Calculated properties

With transition-state theory on HSE06-D3(BJ)//r²SCAN+rVV10, we obtain for the reaction O-H* + MoOF4 → O-MoOF3* + HF at a full inhibitor layer of acetic acid (bound by AcOH + OH* → C2H3O2* + H2O; 3.4 per nm²) on amorphous SiO2 with 4.1 OH per 100 Å² of surface (A = 1.45 nm², P = 10 Pa) (remark: not checked against measurements; one patch of a glass that a learned potential made; the slab has a lower form; with estimated vibrations) a log10 of the rate constant of the reaction from the adsorbed state in s⁻¹ (400 °C) of -1.4.

Calculations on the reaction N-H* + Ru(EtCp)(dmpd) → N-Ru(dmpd)* + EtCpH (Ru(EtCp)(dmpd) = (2,4-dimethylpentadienyl)(ethylcyclopentadienyl)ruthenium) at a full inhibitor layer of acetylacetone (enol) (bound by Hacac + NH2* → C5H7O2* + NH3; 3.4 per nm²) on amorphous Si3N4 with 4.3 NH2 and 4.3 NH per nm² (1.16 nm² cell, gas at 10 Pa) with transition-state theory on optB88-vdW//r²SCAN+rVV10 (remark: not checked against measurements; from a constrained structure, not a true saddle; its edge-sharing tetrahedra may be unusually reactive; one patch of a glass that a learned potential made; the slab has a lower form; with estimated vibrations) yield a log10 of the rate constant of the reaction from the adsorbed state in s⁻¹ (250 °C) of -76.7.